Formula; Space group; Case; experiment; Method; Remark; Result
bixbyite indium(III) oxide; -; Ge atom occupying an In lattice site neighboring a N atom occupying an O lattice site, charge +3, spin 1/2, on the In site with 6 O at a mean 2.19 Å, about C1 symmetry, nucleus: N with 1 O at 1.35 Å and 1 Ge at 1.87 Å, part of the defect and with the most spin; -; r2SCAN on HSE06 geometries; -; Voronoi atomic spin population ρ 0.693 electrons
SiOC(CF3)(CHC(CF3)(O)) on Ir(111); -; -; -; rev-vdW-DF2; some starts fell apart, so it may be short-lived; "net atoms-in-molecules (AIM) charge of the adsorbate 0.33 e; work function change upon adsorption at one adsorbate per 1.61 nm² 0.14 eV; harmonic ν_max of the adsorbate 3053 cm-1"
zinc-blende ZnSe; F-43m; Li on Zn's site; ZnSe (F-43m): defect level above the valence band 114 meV, or 0.114 eV (for Li, acceptor, ground state); HSE06 + a hydrogenic model with r2SCAN's band mass; "the host's gap may be too narrow; not checked against measurements"; "charge-state transition level (0/-) referenced to the VBM 0.11 eV; charge-state transition level (0/-) under the CBM 2.31 eV"
gas-phase dissociative ionization e⁻ + NiF(dmamp) → Ni(dmamp) + F⁺ + 2 e⁻; -; dmamp: 1-dimethylamino-2-methyl-2-propoxo; -; B2GP-PLYP-D3(BJ)//ωB97X-D3(BJ); "not checked against measurements; spin-contaminated; an electronic state is unsure"; thermochemical threshold at 0 K 23.32 eV
reaction Ru(PhEt)(chd)* → Ru(cyclo[C(CHCH3)CHCHCHCHCH])(chd)* + H* on Ru(0001); -; PhEt: ethylbenzene, chd: 1,3-cyclohexadiene; -; harmonic transition-state theory on RPBE//rev-vdW-DF2; the reactant is unbound in this method, so this means little; "log10 of the forward rate coefficient in s⁻¹ at 200 °C 9.6; log10 of the forward rate coefficient in s⁻¹ at 300 °C 10.3; log10 of the forward rate coefficient in s⁻¹ at 400 °C 10.7"
orthorhombic disilicon dinitride oxide; Cmc21, no. 36; N-on-O antisite defect, charge 0, spin 1/2, about Cs symmetry, nucleus: Si with 1 O at 1.62 Å and 3 N at 1.72 to 1.73 Å, 3.14 Å from the atom with the most spin, mean of 2 alike; -; HSE06; -; Voronoi atomic spin population ρ 0.000 electrons
a-InGaO (In:Ga = 3:1); -; "Ga atom (bonded to 5 O; 3.84 Å from the defect) at an O vacancy (charge +2; the missing O was bonded to 3 In and 1 Ga; nearest metals Ga at 1.9 Å, In at 2.3 Å, In at 2.5 Å, In at 2.5 Å and In at 3.4 Å)"; -; HSE06 on r2SCAN geometries; "such values missed their lab check; a learned potential made the glass; includes a lasting rearrangement of the glass"; ⁷¹Ga C_Q 17.7 MHz
gas-phase reaction Si(nPr)(OMe)3 + H2O → Si(nPr)(OH)(OMe)2 + MeOH; -; -; -; CCSD(T)//PBE0-D3(BJ); not checked against measurements; heat of reaction at 298 K (ΔH, negative if exothermic) 3.0 kJ mol⁻¹
gaseous ZrCl3(OCH2CF3); -; name: trichloro(2,2,2-trifluoroethoxo)zirconium; -; binary-encounter-Bethe (BEB) theory on Hartree-Fock orbitals with an ωB97M-V threshold; "not checked against measurements; Hartree-Fock's electronic state may differ from DFT's"; "maximum total electron-impact ionization cross section 19.1 Å²; electron impact energy at maximum σ_ion 88 eV"
the reaction AlH(N(CH3)3)* → AlH* + N(CH3)3* on Al-terminated RuAl(100); -; -; -; RPBE//rev-vdW-DF2; this method puts whole depositions too far uphill; reaction energy with each species adsorbed separately -0.23 eV
wurtzite AlN alloyed with Be and Si at 4.17% and 4.17% of the cation sites, respectively; -; zero stress, one Al44Be2Si2N48 special quasirandom structure (SQS), single-domain; -; HSE06; not checked against measurements; "piezoelectric coefficient e33 1.49 C/m²; piezoelectric coefficient e31 -0.57 C/m²; piezoelectric coefficient e15 -0.29 C/m²; thin-film piezoelectric stress constant e31,f (clamped) -0.99 C/m²"
reaction 1/2 CoSi(s) + Si2Cl6(g) → 1/2 CoSi2(s) + 3/2 SiCl4(g); -; -; -; optB88-vdW//rev-vdW-DF2; not checked against measurements; "E_elec(products) − E_elec(reactants) -0.13 eV; Gibbs free energy of reaction at 200 °C and 1 bar partial pressure of each gas -0.40 eV; Gibbs free energy of reaction at 300 °C and 1 bar partial pressure of each gas -0.45 eV; Gibbs free energy of reaction at 400 °C and 1 bar partial pressure of each gas -0.49 eV"
HNMe2 adsorbed on hydroxylated wurtzite ZnO(10-10), with 3.0 terminal OH, 3.0 bridging OH and 3.0 H2O per nm²; -; undissociated, 0.75 molecules/nm²; -; HSE06-D3//r2SCAN+rVV10; not checked against measurements; E_slab+ads − E_slab − E_ads,free -0.75 eV
clean Mo(110); -; "reaction [C6H5N]H* + MoCl5 → [C6H5N]MoCl4* + HCl at a full inhibitor layer of aniline (bound by aniline → C6H6N* + ½ H2; 2.6 per nm²), 1.54 nm² of surface per supercell"; -; optB88-vdW//r2SCAN+rVV10; "not checked against measurements; the adsorbed precursor is ionized, so this holds only at about one per cell"; Ea from the adsorbed state 1.49 eV
clean Au(111); -; ordered monolayer of the carboxylic acid C19H38O2 (R-COOH → RCOO* + ½ H2, R = octadecyl), packing density 3.92 molecules/nm², 2 per supercell; -; rev-vdW-DF2; without the herringbone reconstruction; "number of gauche dihedrals in the tail chains 0 per cell; avg. no. of bonds to substrate 2 per molecule; mean bond length between adsorbate O and surface Au 2.25 Å"
hydroxylated monoclinic ZrO2(-111), with 4.5 bridging OH per nm²; -; etch step *Zr + *OH + HF(g) → *Zr-F + H2O(g) (HF turning OH into H2O), 1.33 nm² cell; -; r2SCAN+rVV10; not checked against measurements; "reactant adsorption energy before reaction (negative means binding) -0.98 eV; overall reaction energy, separated reactants to separated products -0.51 eV; final-state energy before desorption, relative to the separated reactants -1.77 eV; product desorption energy 1.27 eV"